Relaxed structures from a DFT study of Ge on Si's site at the C core of the 90° Shockley partial in SiC (F-43m)

They can include metastable forms and reference structures, such as a clean host or a free molecule. Learned potentials proposed many of the starting structures, and made any amorphous part.

The defect in the dipole's cell (C288GeSi287), relaxed in r2SCAN:
576
Lattice="15.0888 -15.1411 0.0158 16.9147 15.1411 -0.0209 0 0 12.3218" pbc="T T T"
C 8.444 -7.875 0.014
Si 15.609 -7.254 0.005
C 15.644 -5.363 0.005
C 20.928 -5.383 0.007
Si 22.701 -4.788 0.024
Si 6.6 -4.692 0.01
Si 17.431 -4.735 0.004
C 22.755 -2.902 0.027
C 27.846 -2.919 0.006
C 6.524 -2.802 0.005
C 17.536 -2.846 0.002
Si 2.874 -2.195 0.01
Si 14.032 -2.197 0.003
C 2.615 -0.308 0.031
C 14.292 -0.314 0.004
Si 0.811 0.322 0.002
Si 6.05 0.362 0.016
C 16.278 2.211 -0.001
C 27.273 2.162 0
Si 18.08 2.842 -0.004
Si 12.824 2.898 0.001
C 18.154 4.733 0.001
C 23.549 4.695 0.023
C 12.868 4.764 0.006
Si 25.354 5.339 0.001
Si 14.63 5.377 0.003
Si 19.951 5.355 0.005
C 9.34 7.241 -0.002
C 14.637 7.255 0.006
C 19.967 7.254 0.002
Si 11.104 7.852 0.021
Si 16.401 7.887 0
Si 21.756 7.891 0.005
C 11.081 9.715 0.05
C 16.363 9.774 -0.005
C 21.731 9.792 -0.005
Si 12.828 10.354 0.005
Si 18.127 10.409 -0.008
C 18.031 12.298 -0.016
Si 10.913 0.501 0.138
Si 23.548 2.773 0.056
Si 24.53 -2.329 0.168
C 25.1 -0.513 0.569
Si 8.813 0.505 1.165
C 26.608 -0.498 1.301
C 9.41 -2.73 1.448
C 13.054 -12.934 1.543
Si 14.815 -12.295 1.548
C 14.739 -10.406 1.547
C 20.031 -10.368 1.53
Si 11.136 -9.796 1.549
Si 16.507 -9.772 1.546
C 11.133 -7.881 1.545
C 16.491 -7.885 1.545
C 21.776 -7.883 1.538
Si 12.932 -7.251 1.547
Si 18.261 -7.253 1.544
C 12.967 -5.35 1.547
C 18.29 -5.372 1.544
C 7.55 -5.294 1.546
Si 20.063 -4.759 1.547
Si 9.367 -4.658 1.507
Si 14.772 -4.729 1.546
C 20.141 -2.878 1.542
C 14.877 -2.836 1.548
Si 11.338 -2.15 1.526
Si 16.694 -2.205 1.541
C 22.109 -0.404 1.495
C 16.933 -0.319 1.528
Si 18.757 0.309 1.501
Si 30.175 0.312 1.508
C 3.261 2.229 1.532
C 13.648 2.22 1.542
C 18.962 2.198 1.53
C 8.449 2.319 1.466
Si 26.282 2.747 1.547
Si 15.425 2.85 1.542
Si 20.797 2.804 1.535
Si 4.983 2.903 1.516
Si 10.2 2.946 1.525
C 15.496 4.736 1.543
C 20.848 4.71 1.543
C 26.251 4.681 1.536
C 10.22 4.795 1.539
Si 6.697 5.401 1.508
Si 11.989 5.38 1.545
Si 17.275 5.368 1.541
C 17.291 7.259 1.541
C 22.667 7.257 1.548
Si 13.748 7.872 1.548
Si 19.071 7.891 1.54
C 13.714 9.749 1.549
C 19.041 9.787 1.535
Si 15.463 10.395 1.536
Si 20.82 10.432 1.534
C 15.371 12.28 1.522
Si 17.109 12.93 1.522
C 16.888 14.822 1.516
Si 23.547 -7.295 1.551
Si 7.545 -7.226 1.557
C 23.542 -5.447 1.561
Si 25.291 -4.835 1.629
C 3.824 -2.812 1.554
Si 21.913 -2.285 1.556
Si 26.969 -2.332 1.554
Si 5.61 -2.143 1.567
C 5.336 -0.256 1.612
C 11.756 -0.299 1.589
Si 3.481 0.344 1.562
Si 13.499 0.328 1.56
C 24.404 2.183 1.648
Si 22.654 5.335 1.566
C 11.989 7.243 1.557
C 25.261 -2.989 1.724
Ge 23.929 0.237 1.889
C 9.091 -0.276 2.893
Si 8.601 -2.102 3.021
C 29.277 -0.336 3.008
Si 21.323 0.264 3.028
Si 27.401 0.266 2.957
Si 7.578 2.947 3.014
C 7.58 4.801 3.042
C 15.715 -12.926 3.087
Si 17.465 -12.287 3.091
C 12.052 -10.42 3.086
C 17.395 -10.403 3.086
Si 13.835 -9.781 3.086
Si 19.15 -9.762 3.081
C 8.443 -7.878 3.095
C 13.824 -7.886 3.085
C 19.131 -7.89 3.083
Si 15.608 -7.257 3.085
Si 20.895 -7.277 3.081
Si 10.238 -7.227 3.083
C 15.644 -5.367 3.085
C 20.901 -5.421 3.087
C 10.257 -5.3 3.07
Si 22.667 -4.851 3.094
Si 12.081 -4.702 3.086
Si 17.43 -4.737 3.084
Si 6.652 -4.635 3.092
C 22.668 -3.025 3.094
C 27.85 -2.905 3.102
C 12.164 -2.804 3.096
C 17.531 -2.85 3.082
C 6.646 -2.667 3.091
Si 2.866 -2.197 3.087
Si 14.023 -2.191 3.091
Si 19.32 -2.228 3.08
C 2.623 -0.307 3.086
C 14.295 -0.308 3.112
C 19.533 -0.338 3.064
Si 0.823 0.323 3.068
Si 10.864 0.347 3.091
Si 16.102 0.323 3.087
C 11.015 2.237 3.06
C 16.285 2.211 3.079
C 21.663 2.155 3.096
C 27.245 2.167 3.061
C 5.822 2.351 3.067
Si 18.087 2.84 3.075
Si 29.035 2.821 3.058
Si 12.79 2.854 3.077
C 12.847 4.735 3.084
C 18.16 4.735 3.079
C 23.545 4.695 3.131
Si 25.354 5.335 3.085
Si 9.343 5.398 3.074
Si 14.619 5.362 3.083
Si 19.957 5.358 3.082
C 14.629 7.244 3.085
C 9.339 7.251 3.083
C 19.977 7.265 3.079
Si 11.108 7.845 3.103
Si 16.396 7.882 3.081
Si 21.771 7.908 3.084
C 11.092 9.698 3.131
C 16.36 9.77 3.076
C 21.762 9.831 3.074
Si 12.828 10.356 3.095
Si 18.124 10.406 3.073
C 18.026 12.296 3.063
Si 14.466 12.916 3.054
Si 6.014 0.501 3.214
Si 23.536 2.776 3.185
Si 24.348 -2.359 3.288
C 23.816 -0.554 3.821
Si 8.106 0.511 4.25
C 22.287 -0.51 4.419
C 26.726 -0.382 4.542
C 8.438 2.32 4.549
C 13.039 -12.938 4.62
Si 14.809 -12.301 4.626
C 14.735 -10.41 4.627
C 20.03 -10.364 4.63
Si 11.15 -9.779 4.627
Si 16.504 -9.775 4.626
C 11.14 -7.871 4.622
C 16.488 -7.888 4.626
C 21.778 -7.882 4.622
Si 18.258 -7.257 4.623
Si 23.547 -7.286 4.639
Si 7.544 -7.228 4.636
Si 12.936 -7.248 4.624
C 12.971 -5.352 4.622
C 18.285 -5.379 4.625
C 23.544 -5.432 4.647
C 7.549 -5.298 4.632
Si 20.058 -4.771 4.625
Si 9.364 -4.661 4.622
Si 14.774 -4.73 4.624
C 20.127 -2.899 4.624
C 3.807 -2.831 4.622
C 14.883 -2.841 4.625
C 9.402 -2.733 4.619
Si 21.895 -2.337 4.617
Si 26.959 -2.276 4.631
Si 16.695 -2.205 4.623
Si 5.575 -2.144 4.627
C 16.933 -0.32 4.624
Si 3.418 0.335 4.645
Si 13.435 0.34 4.648
Si 18.734 0.313 4.608
Si 30.153 0.309 4.567
C 3.254 2.229 4.621
C 13.636 2.221 4.622
C 18.949 2.204 4.618
Si 15.423 2.846 4.618
Si 20.777 2.819 4.621
Si 26.34 2.809 4.634
Si 4.979 2.909 4.619
Si 10.194 2.901 4.598
C 15.493 4.734 4.622
C 20.84 4.721 4.627
C 26.28 4.714 4.619
C 10.216 4.766 4.609
Si 22.646 5.347 4.65
Si 6.699 5.399 4.594
Si 11.984 5.369 4.627
Si 17.275 5.365 4.619
C 11.987 7.234 4.639
C 17.29 7.255 4.62
C 22.663 7.264 4.63
Si 13.748 7.866 4.627
Si 19.07 7.887 4.619
C 13.717 9.74 4.628
C 19.037 9.78 4.612
Si 15.462 10.396 4.615
Si 20.814 10.423 4.613
C 15.37 12.286 4.6
Si 17.11 12.932 4.6
C 16.889 14.824 4.581
Si 25.303 -4.834 4.688
C 25.282 -2.986 4.747
Si 11.294 -2.153 4.651
C 5.163 -0.282 4.681
C 11.574 -0.269 4.695
C 24.558 2.143 4.739
Si 24.988 0.26 4.976
C 7.825 -0.284 5.96
C 10.271 -5.326 6.15
Si 8.319 -2.137 6.093
C 19.627 -0.34 6.108
C 29.361 -0.34 6.122
Si 21.503 0.256 6.055
Si 27.568 0.262 6.077
C 21.689 2.156 6.139
C 5.874 2.256 6.144
Si 7.588 2.933 6.102
C 7.579 4.789 6.128
Si 9.345 5.385 6.149
C 18.031 12.298 6.144
Si 14.471 12.907 6.141
C 15.709 -12.927 6.168
Si 17.459 -12.285 6.171
C 12.054 -10.414 6.169
C 17.395 -10.398 6.167
Si 13.837 -9.778 6.169
Si 19.148 -9.744 6.162
C 8.443 -7.879 6.176
C 13.823 -7.883 6.166
C 19.137 -7.87 6.164
Si 15.608 -7.255 6.167
Si 20.907 -7.256 6.163
Si 10.241 -7.239 6.163
C 15.644 -5.364 6.167
C 20.928 -5.383 6.168
Si 22.701 -4.789 6.185
Si 6.6 -4.693 6.171
Si 12.09 -4.714 6.162
Si 17.431 -4.735 6.165
C 22.753 -2.902 6.187
C 27.846 -2.918 6.168
C 6.524 -2.802 6.166
C 12.194 -2.823 6.161
C 17.535 -2.846 6.164
Si 2.874 -2.195 6.17
Si 14.032 -2.197 6.164
Si 19.333 -2.223 6.157
C 2.615 -0.308 6.191
C 14.291 -0.314 6.166
Si 0.811 0.322 6.162
Si 16.089 0.323 6.155
Si 6.05 0.361 6.176
C 16.278 2.211 6.16
C 27.268 2.157 6.162
C 11.071 2.346 6.154
Si 18.08 2.843 6.157
Si 23.543 2.757 6.225
Si 29.044 2.83 6.151
Si 12.824 2.898 6.161
C 18.153 4.733 6.162
C 23.548 4.684 6.188
C 12.867 4.764 6.167
Si 25.351 5.333 6.163
Si 14.63 5.377 6.164
Si 19.95 5.355 6.166
C 9.341 7.24 6.159
C 14.637 7.254 6.167
C 19.966 7.254 6.163
Si 11.105 7.848 6.182
Si 16.401 7.887 6.16
Si 21.755 7.891 6.167
C 11.083 9.71 6.211
C 16.363 9.774 6.156
C 21.73 9.792 6.156
Si 12.828 10.353 6.167
Si 18.127 10.409 6.152
Si 24.525 -2.324 6.333
Si 10.913 0.501 6.299
C 25.066 -0.498 6.779
Si 8.813 0.505 7.326
C 26.597 -0.494 7.478
C 9.409 -2.731 7.609
C 8.448 2.318 7.627
C 13.053 -12.935 7.704
Si 14.815 -12.295 7.709
C 14.739 -10.406 7.708
C 20.031 -10.367 7.691
Si 11.132 -9.802 7.711
Si 16.507 -9.771 7.707
C 11.13 -7.885 7.706
C 16.492 -7.885 7.706
C 21.777 -7.883 7.699
Si 12.93 -7.253 7.708
Si 18.262 -7.251 7.705
Si 23.547 -7.295 7.712
Si 7.545 -7.228 7.718
C 12.966 -5.352 7.708
C 18.292 -5.37 7.705
C 23.543 -5.447 7.722
C 7.549 -5.295 7.707
Si 20.067 -4.755 7.708
Si 9.367 -4.659 7.668
Si 14.772 -4.729 7.708
C 20.149 -2.87 7.703
C 3.824 -2.812 7.715
C 14.877 -2.837 7.71
Si 21.924 -2.274 7.717
Si 26.968 -2.331 7.716
Si 11.337 -2.151 7.688
Si 16.694 -2.205 7.702
Si 5.609 -2.143 7.728
C 22.171 -0.383 7.653
C 16.933 -0.318 7.69
Si 3.481 0.344 7.723
Si 13.498 0.328 7.721
Si 18.758 0.31 7.663
Si 30.176 0.312 7.668
C 3.261 2.229 7.693
C 13.647 2.22 7.703
C 18.96 2.199 7.691
Si 26.27 2.728 7.71
Si 15.425 2.85 7.703
Si 20.794 2.805 7.695
Si 4.983 2.904 7.676
Si 10.2 2.946 7.686
C 15.495 4.737 7.704
C 20.846 4.71 7.704
C 26.244 4.668 7.697
C 10.22 4.794 7.7
Si 22.654 5.331 7.727
Si 6.697 5.401 7.669
Si 11.99 5.379 7.706
Si 17.275 5.368 7.702
C 11.99 7.241 7.719
C 17.291 7.259 7.702
C 22.667 7.255 7.709
Si 13.748 7.872 7.708
Si 19.071 7.891 7.701
C 13.715 9.748 7.71
C 19.041 9.788 7.696
Si 15.463 10.395 7.697
Si 20.82 10.433 7.695
C 15.372 12.28 7.683
Si 17.11 12.93 7.682
C 16.888 14.821 7.676
Si 25.293 -4.84 7.788
C 5.336 -0.256 7.773
C 11.755 -0.299 7.75
C 24.383 2.109 7.816
C 25.265 -2.996 7.878
Si 23.919 0.233 8.034
C 9.091 -0.276 9.053
Si 27.411 0.265 9.118
C 15.716 -12.926 9.247
C 12.052 -10.42 9.247
C 17.396 -10.402 9.247
Si 13.836 -9.781 9.247
Si 19.15 -9.761 9.241
C 13.824 -7.886 9.246
C 19.132 -7.889 9.244
Si 15.609 -7.256 9.246
Si 20.896 -7.275 9.242
Si 10.237 -7.229 9.243
C 15.646 -5.366 9.245
C 20.904 -5.417 9.247
C 10.257 -5.301 9.231
Si 12.081 -4.703 9.247
Si 17.432 -4.735 9.245
C 17.535 -2.848 9.243
Si 2.867 -2.197 9.248
Si 19.325 -2.224 9.24
Si 8.6 -2.103 9.181
C 2.624 -0.307 9.246
C 19.546 -0.336 9.22
C 29.284 -0.336 9.168
Si 0.824 0.323 9.228
Si 16.101 0.324 9.248
Si 21.341 0.268 9.183
C 11.015 2.237 9.221
C 16.285 2.212 9.24
C 27.246 2.165 9.221
C 5.822 2.352 9.228
Si 18.087 2.841 9.236
Si 29.035 2.821 9.218
Si 7.578 2.947 9.175
Si 12.79 2.854 9.238
C 12.847 4.734 9.246
C 18.159 4.735 9.24
C 7.58 4.801 9.203
Si 25.353 5.331 9.245
Si 9.343 5.398 9.235
Si 14.619 5.362 9.244
Si 19.957 5.359 9.243
C 14.629 7.244 9.247
C 9.339 7.251 9.244
C 19.977 7.265 9.24
Si 16.396 7.882 9.242
Si 21.771 7.908 9.244
C 16.36 9.77 9.237
C 21.762 9.831 9.235
Si 18.124 10.407 9.233
C 18.026 12.296 9.224
Si 14.467 12.916 9.215
Si 17.465 -12.286 9.252
C 8.442 -7.881 9.255
Si 22.67 -4.847 9.255
Si 6.652 -4.635 9.253
C 22.677 -3.02 9.253
C 27.851 -2.905 9.262
C 12.164 -2.805 9.257
C 6.646 -2.668 9.251
Si 14.023 -2.191 9.252
C 14.294 -0.308 9.273
Si 10.863 0.347 9.252
C 21.659 2.157 9.258
Si 23.534 2.76 9.344
C 23.546 4.684 9.288
Si 11.108 7.845 9.264
C 11.092 9.697 9.291
Si 12.828 10.356 9.255
Si 24.358 -2.35 9.429
Si 6.014 0.501 9.375
C 23.846 -0.514 9.894
Si 8.106 0.511 10.411
C 22.304 -0.503 10.57
C 26.744 -0.38 10.699
Si 30.159 0.31 10.727
C 8.438 2.32 10.71
C 16.892 14.824 10.742
C 13.041 -12.937 10.779
Si 14.81 -12.3 10.786
C 14.736 -10.409 10.788
C 20.03 -10.364 10.791
Si 11.152 -9.778 10.788
Si 16.505 -9.774 10.787
C 11.141 -7.87 10.783
C 16.489 -7.887 10.787
C 21.778 -7.881 10.783
Si 18.259 -7.255 10.784
Si 23.547 -7.285 10.799
Si 7.544 -7.228 10.796
Si 12.936 -7.247 10.785
C 12.972 -5.351 10.782
C 18.287 -5.376 10.786
C 23.545 -5.43 10.807
C 7.549 -5.298 10.792
Si 20.061 -4.768 10.785
Si 25.302 -4.829 10.845
Si 9.364 -4.661 10.783
Si 14.775 -4.729 10.785
C 20.136 -2.894 10.784
C 3.807 -2.831 10.783
C 14.884 -2.841 10.785
C 9.402 -2.733 10.779
Si 21.907 -2.33 10.775
Si 26.962 -2.273 10.79
Si 11.294 -2.153 10.812
Si 16.696 -2.205 10.783
Si 5.575 -2.144 10.788
C 5.163 -0.282 10.842
C 16.935 -0.319 10.782
Si 3.418 0.335 10.806
Si 13.435 0.34 10.809
Si 18.737 0.314 10.764
C 3.254 2.229 10.781
C 13.636 2.221 10.783
C 18.949 2.205 10.779
Si 15.423 2.846 10.779
Si 20.777 2.819 10.783
Si 26.343 2.811 10.794
Si 4.979 2.909 10.78
Si 10.194 2.901 10.759
C 15.493 4.734 10.783
C 20.84 4.721 10.788
C 26.281 4.715 10.78
C 10.216 4.766 10.77
Si 22.647 5.347 10.806
Si 6.699 5.399 10.755
Si 11.984 5.37 10.788
Si 17.275 5.365 10.781
C 11.987 7.235 10.801
C 17.29 7.255 10.781
C 22.664 7.264 10.789
Si 13.748 7.866 10.788
Si 19.07 7.887 10.78
C 13.717 9.74 10.789
C 19.037 9.78 10.773
Si 15.463 10.396 10.776
Si 20.814 10.423 10.773
C 15.371 12.285 10.761
Si 17.111 12.932 10.761
C 25.281 -2.979 10.899
C 11.574 -0.269 10.856
C 24.561 2.146 10.898
Si 25.001 0.263 11.103
C 7.825 -0.283 12.121
Si 21.501 0.258 12.211
Si 27.578 0.266 12.233
C 15.709 -12.926 12.329
Si 17.459 -12.285 12.332
C 12.057 -10.411 12.33
C 17.395 -10.398 12.328
Si 13.839 -9.777 12.329
Si 19.148 -9.743 12.323
C 13.824 -7.881 12.327
C 19.137 -7.87 12.325
Si 20.907 -7.256 12.323
Si 10.242 -7.236 12.324
C 10.272 -5.325 12.311
Si 12.091 -4.713 12.323
C 12.194 -2.822 12.322
Si 19.333 -2.223 12.315
Si 8.319 -2.136 12.253
C 19.624 -0.339 12.263
C 29.368 -0.339 12.281
Si 16.091 0.323 12.314
C 21.694 2.158 12.301
C 5.874 2.256 12.305
C 11.071 2.346 12.315
Si 29.048 2.832 12.311
Si 7.588 2.934 12.263
C 7.579 4.789 12.289
Si 9.345 5.386 12.309
Si 14.472 12.907 12.302
